Simulation summary

With vdW-DF-C09, we obtain for trigonal BaHfV2O8 (P-3m1) an energy of formation of -3.09 eV/atom.

Calculations on hexagonal Ta5AlC2 (P-6m2) with PET-OMAD-S (machine-learned potential) yield an energy of formation of -0.48 eV/atom.

Calculations on 2H-carborundum (P6_3mc) (input structure: wurtzite (B4)) with DFT-PBEsol yield an energy of formation of -0.27 eV/atom. As measured, SiC (phase not stated) has a formation enthalpy of -65.3 kJ/mol (298 K, marked uncertain).

Calculations on MoCoGaC (P63mc) with DFT-PBEsol yield an energy of formation of -0.16 eV/atom.

Calculations on orthorhombic Au4AgSn (Cmmm) with DFT-PBEsol yield an energy of formation of -0.06 eV/atom.

With DFT-HSE06, we obtain for TlUF6 (R-3) an energy of formation of -3.43 eV/atom.

Calculations on tetragonal ordered Si0.5Ge0.5O2 (I-4) with DFT-PBEsol yield an energy of formation of -2.19 eV/atom.

Calculations on tetragonal SiPb (I-4m2) with DFT-r2SCAN yield an energy of formation of 0.61 eV/atom.

With r²SCAN+SOC, we obtain for BaZn2Si (Cmcm) an energy of formation of -0.25 eV/atom.

Calculations on monoclinic BiCrI6 (C2) with LAK (remark: doubtful: it includes the strain energy of another functional's geometry) yield an energy of formation of -0.74 eV/atom.

With MACE-MPA-0+D3(BJ) (machine-learned potential), we obtain for Ca2HgO2Br2 (C2/m) an energy of formation of -2.17 eV/atom.

Calculations on orthorhombic La2YMn4Sn4 (Immm) with DFT-PBEsol (remark: not the ground state) yield an energy of formation of -0.27 eV/atom.

Calculations on TiNb2CrN4 (R3m) with PET-OMat-S (machine-learned potential) yield an energy of formation of -1.01 eV/atom.

With DFT-PBEsol, we obtain for tetragonal NbOF2 (P4/mmm) an energy of formation of -2.82 eV/atom.

With optB86b-vdW, we obtain for trigonal In7GaSe5S3 (P3m1) (remark: doubtful: it includes the strain energy of another functional's geometry) an energy of formation of -0.51 eV/atom.

With LAK, we obtain for Sr2MnNbO6 (Fm-3m) (started as I4/mmm) (remark: doubtful: it includes the strain energy of another functional's geometry) an energy of formation of -2.95 eV/atom.

Calculations on tetragonal V2Cu3 (I4/mmm) with DFT-PBEsol yield an energy of formation of 0.10 eV/atom.

Calculations on monoclinic WAsS5 (C2/c) with DFT-HSE06 yield an energy of formation of -0.07 eV/atom.

Calculations on monoclinic Y2S2Se (C2) with SOGGA11 yield an energy of formation of -2.05 eV/atom.

Calculations on monoclinic V3Rh2 (C2/c) with optPBE-vdW (remark: doubtful: it includes the strain energy of another functional's geometry) yield an energy of formation of -0.23 eV/atom.

Calculations on trigonal NiCuAl4 (P3m1) with TPSS (remark: doubtful: it includes the strain energy of another functional's geometry) yield an energy of formation of -0.17 eV/atom.

With DFT-PBEsol, we obtain for rhombohedral Rb3K2CuAsP (R-3m) (ordered, space group R-3m, 0% unlike pairs) an energy of formation of -0.27 eV/atom.

Calculations on Hf2Cu2GeSiSb2 (P-4m2) with PET-OMat-S (machine-learned potential) yield an energy of formation of -0.30 eV/atom.

With rev-vdW-DF2, we obtain for rhombohedral K5AuBi2 (R-3m) (remark: doubtful: it includes the strain energy of another functional's geometry) an energy of formation of -0.44 eV/atom.

Calculations on tetragonal ordered Hf0.75Zr0.25Fe (I4/mmm) (ordered, space group I4/mmm, 50% unlike pairs) with DFT-PBEsol (remark: doubtful: two programs disagree under PBEsol) yield an energy of formation of -0.34 eV/atom.

With DFT-PBEsol, we obtain for hexagonal Mn5Ni (P-62m) an energy of formation of -0.04 eV/atom.

Calculations on triclinic AlInGa2PSb3 (P1) (ordered, space group P1, 50% unlike pairs) with DFT-PBEsol yield an energy of formation of -0.11 eV/atom.

With PET-OMAD-S (machine-learned potential), we obtain for monoclinic Cs2RbTl3I6 (C2/m) an energy of formation of -1.17 eV/atom.

With MS-B86bl, we obtain for monoclinic Ag4SeF2 (P2_1/m) (remark: doubtful: it includes the strain energy of another functional's geometry) an energy of formation of -0.44 eV/atom.

With DFT-PBEsol, we obtain for monoclinic ZrPtGe4 (P2/m) an energy of formation of -0.17 eV/atom.

With DFT-HSE06, we obtain for GaIn3P2Sb2 (Amm2) (remark: doubtful: it includes the strain energy of another functional's geometry) an energy of formation of -0.22 eV/atom.

Calculations on rhombohedral zirconium(IV) selenide (R-3m) with RPA@r²SCAN yield an energy of formation of -1.49 eV/atom.